| compound | case | theory | remark | result |
|---|---|---|---|---|
| clean ruthenium (0001) surface | tricarbonyl(trimethylenemethane)ruthenium adsorbed on a full inhibitor layer of octylphosphonic acid (bound by OctPO3H2 → PC8H18O3* + ½ H2; 5.7 per nm²), less one molecule per cell,, 1.57 nm² surface unit cell | r2SCAN+rVV10 | not checked against measurements; the reference layer relaxed to a lower form | molecular adsorption energy (negative if bound) -0.58 eV |
| bare CoSi2(111), ending in a Si-Co-Si trilayer | reaction Ru(tmm)(CO)3 → Ru(tmm)(CO)2* + CO* (with further changes of bonds; Ru(tmm)(CO)3 = tricarbonyl(trimethylenemethane)ruthenium), 1.10 nm² cell, gas at 10 Pa | transition-state theory on optB88-vdW//r2SCAN+rVV10 | r2SCAN+rVV10 missed its lab check on sticking probabilities; a higher saddle may lie on the way; a lower path may exist; a lower, reacted state exists; includes a rearrangement of the surface; the adsorbed molecule has a nearly broken bond | Arrhenius activation energy at 250 °C, relative to the adsorbed state 0.95 eV; common logarithm of the forward reaction rate coefficient (per second, from the adsorbed state) at 250 °C 4.3; lg(rf / s⁻¹) per site, reverse reaction excluded, T = 250 °C 3.9 |